Simulation summary

With transition-state theory on HSE06-D3(BJ)//r²SCAN+rVV10, we obtain for the reaction Hf(NMe2)4 → Hf(NMe2)3* + NMe2* (Hf(NMe2)4 = tetrakis(dimethylamido)hafnium) at a full inhibitor layer of ethanol (bound by EtOH + OH* → C2H5O* + H2O; 3.4 per nm²), less one molecule per cell, on Mo native oxide, modeled as a-MoO3 with 4.1 OH/nm² (1.46 nm² surface unit cell, gas-phase pressure of 10 Pa) (remark: not checked against measurements; a structure isn't fully relaxed; from a constrained structure, not a true saddle; one patch of a glass that a learned potential made; other bonds change too; the product can fall back, so it assumes a further step that takes 1 s; with estimated vibrations) a log10(r_net / s⁻¹) per site at 150 °C, competing reactions neglected of -0.6, a log10(r_net / s⁻¹) per site at 250 °C, competing reactions neglected of -0.4 and a log10(r_net / s⁻¹) per site at 350 °C, competing reactions neglected of -0.3.